near-interface V_Si in a SiO$_{2}$/Si$_{0.5}$Ge$_{0.5}$(001) stack (Si$_{0.5}$Ge$_{0.5}$ strained to Si), 0.9 Å into the Si0.5Ge0.5 from interface 1, at a site bonded to 1 Ge + 2 O + 1 Si / HISS (remark: one site in one model; shallow levels aren't counted; the defect moves or rebonds away from this site) / equilibrium trap charge state with the Fermi level at E$_{v}$ of Si$_{0.5}$Ge$_{0.5}$ 0.00 e / stable charge q at the Si$_{0.5}$Ge$_{0.5}$ conduction-band edge Fermi level position -1 e
Si vacancy with added 2 H near the interface of pseudomorphic Si0.5Ge0.5 on Si(001), 3.4 angstroms inside the silicon from interface 1 / TASK (remark: one site in one model; shallow levels aren't counted) / equilibrium trap charge state with the Fermi level at E$_{v}$ of Si$_{0.5}$Ge$_{0.5}$ 0.00 e / stable charge q at the Si$_{0.5}$Ge$_{0.5}$ conduction-band edge Fermi level position -1 e